DFT results

At the PBEsol level, AgCoTi [I4mm] (pressure: 7.5 GPa) shows a DOS near EF (about ±0.2 eV) of 0.622 states/eV per atom and an avg. Fermi velocity vF of 2.618 10⁵ m/s.
At the r2SCAN level, Ti2MoSe2Te4 [P3m1] (on the lattice of Ta2MoSe2Te4) shows a DOS near EF (about ±0.2 eV) of 0.265 states/eV per atom.
At the mBEEF level, Ga5FeU [P4/mmm] ([110] axis strained uniaxially by +3%) (remark: doubtful) shows a DOS near EF (about ±0.2 eV) of 0.754 states/eV per atom, a spin polarization near the Fermi level of 31.50 % and a highest spin moment of any atom of 2.074 μ_B.
According to LDA, MoWY2Ge2C [Cm] ([001] axis strained uniaxially by +3%) (remark: doubtful: the average over energy may be far from the value at the Fermi level itself, and can even change the other way) has a DOS near EF (about ±0.2 eV) of 0.286 states/eV per atom.
At the HISS level, SnZr [Cmcm] shows a DOS near EF (about ±0.2 eV) of 0.368 states/eV per atom and an avg. Fermi velocity vF of 4.296 10⁵ m/s.
According to AM05, ZnPdY2 [P4/mmm] has a DOS near EF (about ±0.2 eV) of 0.651 states/eV per atom and an avg. Fermi velocity vF of 4.325 10⁵ m/s.
According to PBEsol, WAu4 [I4/m] (+2% uniaxial strain along [100], other dimensions held) has a DOS near EF (about ±0.2 eV) of 0.998 states/eV per atom, an energy relative to the unstrained structure of 4.827 meV per atom and a uniaxial stress (+ tensile, − compressive) of 4.557 GPa.
At the MGGAC level, Pd [Im-3m] shows a DOS near EF (about ±0.2 eV) of 1.223 states/eV per atom and an avg. Fermi velocity vF of 4.884 10⁵ m/s.
At the LDA level, Mo5Ta2Ti [I4/mmm] ([110] axis strained uniaxially by -0.8%) shows a DOS near EF (about ±0.2 eV) of 0.765 states/eV per atom.
According to optB86b-vdW, Al3Pd4La2Si [P-4m2] (+2.4% isotropic strain within the (100) plane) has a DOS near EF (about ±0.2 eV) of 0.642 states/eV per atom.
According to PBEsol, SnY4Mg3 [R-3m] ([11-20] axis strained uniaxially by -0.8%) has a DOS near EF (about ±0.2 eV) of 0.773 states/eV per atom, an energy relative to the unstrained structure of 0.334 meV per atom and a uniaxial stress (+ tensile, − compressive) of -0.539 GPa.
According to PBEsol, Ta2TiNb2C5 [R3m] (pressure: 4 GPa) has a DOS near EF (about ±0.2 eV) of 0.303 states/eV per atom.
At the HSE06 level, SnSi8C [R3m] ([11-20] axis strained uniaxially by -0.8%) shows a DOS near EF (about ±0.2 eV) of 0.092 states/eV per atom, an energy relative to the unstrained structure of 0.346 meV per atom and a uniaxial stress (+ tensile, − compressive) of -0.829 GPa.
According to PBEsol, Sn2GePb [P-6m2] has a DOS near EF (about ±0.2 eV) of 0.204 states/eV per atom.
According to HSE06, ZrTa2Se4Te2 [P3m1] (on the lattice of ZrPt2Se4Te2) has a DOS near EF (about ±0.2 eV) of 0.409 states/eV per atom.
According to HSE06, anti-CdI2-type Ti2O has a DOS near EF (about ±0.2 eV) of 0.227 states/eV per atom and an avg. Fermi velocity vF of 6.007 10⁵ m/s.
At the HSE06 level, Zn6AgSc [P4/mmm] shows a DOS near EF (about ±0.2 eV) of 0.223 states/eV per atom.
At the r2SCAN level, Au2VTi3 [Cm] shows a DOS near EF (about ±0.2 eV) of 0.920 states/eV per atom.
At the HSE06 level, Ti2ZrN3 [I4/mmm] (ε = -2.25% along [110], all other strain components zero) shows a DOS near EF (about ±0.2 eV) of 0.281 states/eV per atom.
According to r2SCAN-L, TlZr5 [P-62m] has a DOS near EF (about ±0.2 eV) of 0.846 states/eV per atom.
At the LDA level, Ta3Sn [Pm-3n] shows a DOS near EF (about ±0.2 eV) of 1.181 states/eV per atom.
According to r2SCAN, Pt6InAl [P4/mmm] has a DOS near EF (about ±0.2 eV) of 0.704 states/eV per atom, a modulus of rigidity (Hill average) of 75.76 GPa, a polycrystalline Young's modulus (Hill) of 205.0 GPa, an elastic stiffness constant C11 of 301.1 GPa, an elastic stiffness constant C12 of 206.7 GPa and an elastic stiffness constant C13 of 191.4 GPa.
According to r2SCAN+SOC, VHf2C2N [Imm2] has a DOS near EF (about ±0.2 eV) of 0.393 states/eV per atom.
At the PBEsol level, W3V [Immm] shows a DOS near EF (about ±0.2 eV) of 0.396 states/eV per atom and an avg. Fermi velocity vF of 7.233 10⁵ m/s.